Computed values

[transition-state theory on optB88-vdW//r2SCAN+rVV10] bare Mo(110) surface, reaction MoO2Cl2 → MoOCl2* + O* at a full inhibitor layer of octylphosphonic acid (bound by OctPO3H2 → PC8H18O3* + ½ H2; 5.9 per nm²), surface cell area 1.54 nm², p = 10 Pa (remark: not checked against measurements; a structure isn't fully relaxed; from a constrained structure, not a true saddle; the inhibitors move aside, over an unknown barrier; with estimated vibrations): Arrhenius activation energy of the reaction from the adsorbed state (400 °C) = 4.57 eV, log10 of the rate constant of the reaction from the adsorbed state in s⁻¹ (400 °C) = -22.7, log10 of the reaction probability per collision (400 °C) = -35.4
[transition-state theory on r2SCAN+rVV10] amorphous HfO2 with 6.7×10¹⁴ OH/cm², Si2H6 adsorbed, cell footprint 1.19 nm² (remark: not checked against measurements; one patch of a glass that a learned potential made): Arrhenius activation energy of molecular desorption (250 °C) = 0.49 eV, log10 of the prefactor of molecular desorption in s⁻¹ (250 °C) = 15.2, log10 of the rate constant of molecular desorption in s⁻¹ (150 °C) = 9.3, log10 of the rate constant of molecular desorption in s⁻¹ (250 °C) = 10.4, log10 of the rate constant of molecular desorption in s⁻¹ (350 °C) = 11.2, log10 of the rate constant of molecular desorption in s⁻¹ (450 °C) = 11.7
[transition-state theory on HSE06-D3(BJ)//r2SCAN+rVV10] hydroxylated m-ZrO2(-111), bridging OH coverage 4.5 nm⁻², reaction [C4H10O3P]H* + Hf(NMe2)4 → [C4H10O3P]Hf(NMe2)3* + HNMe2 (Hf(NMe2)4 = tetrakis(dimethylamido)hafnium) at a full inhibitor layer of butylphosphonic acid (bound by BuPO3H2 + OH* → PC4H10O3* + H2O; 4.5 per nm²), less one molecule per cell,, surface cell area 1.33 nm², p = 10 Pa (remark: not checked against measurements; the reference layer relaxed to a lower form; the top may be a constrained point on the way into the layer; with estimated vibrations): Arrhenius activation energy of the reaction from the adsorbed state (250 °C) = 0.20 eV, log10 of the rate constant of the reaction from the adsorbed state in s⁻¹ (250 °C) = 9.1, log10 of the reaction probability per collision (250 °C) = -2.4
[transition-state theory on r2SCAN+rVV10] bare Pt(111) surface, H2 adsorbed on a full inhibitor layer of trimethoxy(propyl)silane (bound by Si(nPr)(OMe)3 → SiC6H15O3* + ½ H2; 1.8 per nm²), surface cell area 1.67 nm², p = 10 Pa (remark: this method missed its lab check on layers' densities and losses): log10 of the equilibrium fractional coverage by the intact molecule, ignoring reactions (250 °C) = -8.1
[HSE06-D3(BJ)//r2SCAN+rVV10] OH- and H-passivated Si(100)-(2×1) with one of each on every dimer and the OH groups lined up on a single side of the row, reaction O-H* + HfCp(NMe2)3 → O-Hf(NMe2)3* + CpH (HfCp(NMe2)3 = (cyclopentadienyl)tris(dimethylamido)hafnium), cell footprint 1.18 nm² (remark: not checked against measurements): reaction energy (from the separated reactants to the adsorbed products) = -0.70 eV, reaction energy (from the separated reactants to the separated products) = -0.79 eV, reaction energy (from the separated reactants to the separated products, with the surface annealed) = -0.89 eV, desorption energy of the gaseous product = -0.09 eV
[transition-state theory on ωB97M-V//r2SCAN+rVV10] amorphous SiO2 with 4.1×10¹⁴ OH/cm², reaction C10H23Si* + H2 → C10H24Si + H* at a full inhibitor layer of (dimethylamino)dimethyl(octyl)silane (bound by SiMe2(nOct)(NMe2) + H* → SiC10H23* + C2H7N; 2.8 per nm²), surface cell area 1.45 nm², p = 10 Pa (remark: r2SCAN+rVV10 missed its lab check on layers' densities and losses; crowded by its periodic images; one patch of a glass that a learned potential made; the reference surface relaxed to a lower form; the slab has a lower form): Arrhenius activation energy of the reaction from the adsorbed state (250 °C) = 2.58 eV, log10 of the rate constant of the reaction from the adsorbed state in s⁻¹ (250 °C) = -13.9, log10 of the reverse rate constant in s⁻¹ (250 °C) = -2.4, log10 of the reaction probability per collision (250 °C) = -27.3
[transition-state theory on rev-vdW-DF2//r2SCAN+rVV10] bare Ir(111) surface, reaction Ru(EtCp)2 → C14H17Ru* + H* (by C-H scission; Ru(EtCp)2 = bis(ethylcyclopentadienyl)ruthenium), surface cell area 1.02 nm², p = 10 Pa (remark: this method missed its lab check on sticking probabilities; a higher saddle may lie on the way; crowded by its periodic images; the adsorbed molecule has a nearly broken bond; with estimated vibrations): Arrhenius activation energy of the reaction from the adsorbed state (250 °C) = 0.79 eV, log10 of the rate constant of the reaction from the adsorbed state in s⁻¹ (250 °C) = 5.7
[transition-state theory on r2SCAN+rVV10] amorphous Si3N4 surface with 4.3 NH2 nm⁻² and 4.3 NH nm⁻², reaction [C9H21NO3Si]H* + Ru(EtCp)2 → [C9H21NO3Si]Ru(EtCp)* + EtCpH (Ru(EtCp)2 = bis(ethylcyclopentadienyl)ruthenium) at a full inhibitor layer of (3-aminopropyl)triethoxysilane (bound by APTES → SiC9H22NO3* + H*; 1.7 per nm²), surface cell area 1.16 nm², p = 10 Pa (remark: not checked against measurements; a spectator ligand has slipped on or left its metal; an unconfirmed saddle; its edge-sharing tetrahedra may be unusually reactive; one patch of a glass that a learned potential made; the reference layer relaxed to a lower form; the separated products may be too high; the slab has a lower form; with estimated vibrations): log10 of the net rate per site in s⁻¹, ignoring competing reactions (150 °C) = -34.7, log10 of the net rate per site in s⁻¹, ignoring competing reactions (250 °C) = -28.4, log10 of the net rate per site in s⁻¹, ignoring competing reactions (350 °C) = -24.0
[r2SCAN+rVV10] bare Cu(111) surface, reaction Ru(dmpd)2 → C14H21Ru* + H* (by C-H scission; Ru(dmpd)2 = bis(2,4-dimethylpentadienyl)ruthenium) at a full inhibitor layer of aniline (bound by aniline → C6H6N* + ½ H2; 5.4 per nm²), less one molecule per cell,, cell footprint 1.48 nm² (remark: not checked against measurements; a product has no bond to the surface, and might desorb): reaction energy (from the separated reactants to the adsorbed products) = 0.85 eV
[transition-state theory on ωB97M-V//r2SCAN+rVV10] amorphous WO3 with 4.1 OH per nm² (a model of tungsten's native oxide), carrying the product of O-H* + Ru(acac)2(CO)2 → O-Ru(acac)(CO)2* + Hacac, reaction Ru(acac)(CO)2* + H2 → RuH(CO)2* + Hacac, surface cell area 1.46 nm², p = 10 Pa (remark: not checked against measurements; one patch of a glass that a learned potential made; the precursor's own reaction is doubtful): log10 of the rate constant of desorption of the gaseous product in s⁻¹ (250 °C) = 12.6
[transition-state theory on rev-vdW-DF2//r2SCAN+rVV10] bare W(110) surface, reaction [C4H9S]* + HfCpCl3 → Cl* + [C4H9S]Hf(C5H5)Cl2 (HfCpCl3 = trichloro(cyclopentadienyl)hafnium) at a full inhibitor layer of butanethiol (bound by BuSH → C4H9S* + ½ H2; 6.1 per nm²), surface cell area 1.48 nm², p = 10 Pa (remark: not checked against measurements; an inhibitor lifts off the surface, over an unknown barrier; from a constrained structure, not a true saddle; includes a rearrangement of the surface; the top may be a constrained point on the way into the layer; with estimated vibrations): Arrhenius activation energy of the reaction from the adsorbed state (250 °C) = 2.78 eV, log10 of the rate constant of the reaction from the adsorbed state in s⁻¹ (250 °C) = -14.6, log10 of the reaction probability per collision (250 °C) = -30.7
[transition-state theory on optB88-vdW//r2SCAN+rVV10] bare TiN(100), Mo(CO)6 adsorbed on a full inhibitor layer of hexafluoroacetylacetone (enol) (bound by Hhfac → C5HO2F6* + ½ H2; 2.8 per nm²), 1.78 nm² cell, gas at 10 Pa (remark: not checked against measurements; its electronic state is in doubt; with estimated vibrations): log10 of the equilibrium fractional coverage by the intact molecule, ignoring reactions (250 °C) = -8.2